| Crystal | System | Method | Remark | ⟨σ_ion v⟩ for Maxwellian electrons at kT_e = 2 eV [m³/s] | ⟨σ_ion v⟩ for Maxwellian electrons at kT_e = 3 eV [m³/s] | ⟨σ_ion v⟩ for Maxwellian electrons at kT_e = 5 eV [m³/s] | ⟨σ_ion v⟩ for Maxwellian electrons at kT_e = 10 eV [m³/s] |
|---|---|---|---|---|---|---|---|
| gaseous MoO(OMe) | name: methoxooxomolybdenum | binary-encounter-Bethe (BEB) theory on G0W0 levels//ωB97X-D3(BJ) | not checked against measurements | 5e-16 | 3.3e-15 | 1.8e-14 | 8.6e-14 |
| gaseous RuH(CO) | name: carbonylhydridoruthenium | binary-encounter-Bethe (BEB) theory on G0W0 levels//ωB97X-D3(BJ) | not checked against measurements | 7.4e-16 | 4.4e-15 | 2.2e-14 | 9.1e-14 |
| gaseous MoOF3 | name: trifluorooxomolybdenum | binary-encounter-Bethe (BEB) theory on G0W0 levels//ωB97X-D3(BJ) | not checked against measurements | 6.1e-17 | 6.8e-16 | 6.1e-15 | 4.3e-14 |
| gaseous FeMe | name: methyliron | binary-encounter-Bethe (BEB) theory on G0W0 levels//ωB97X-D3(BJ) | not checked against measurements | 6.7e-16 | 3.5e-15 | 1.6e-14 | 6.6e-14 |
| gaseous SbH(NHMe)2 | name: hydridobis(methylamido)antimony | binary-encounter-Bethe (BEB) theory on G0W0 levels//ωB97X-D3(BJ) | not checked against measurements | 7.2e-16 | 4.9e-15 | 2.8e-14 | 1.3e-13 |
| gaseous SiH3F | name: fluorosilane | binary-encounter-Bethe (BEB) theory on G0W0 levels//ωB97X-D3(BJ) | not checked against measurements | 4.1e-17 | 5.1e-16 | 4.6e-15 | 2.9e-14 |
| gaseous Ga(OH)(Me-amd)2 | name: bis(N,N'-dimethylacetamidinato)(hydroxo)gallium | binary-encounter-Bethe (BEB) theory on G0W0 levels//ωB97X-D3(BJ) | not checked against measurements | 1.4e-15 | 9e-15 | 5.2e-14 | 2.6e-13 |
| gaseous Zn(OH)(iPr-amd) | name: (N,N'-diisopropylacetamidinato)(hydroxo)zinc | binary-encounter-Bethe (BEB) theory on G0W0 levels//ωB97X-D3(BJ) | not checked against measurements | 7.9e-16 | 5.9e-15 | 3.8e-14 | 2e-13 |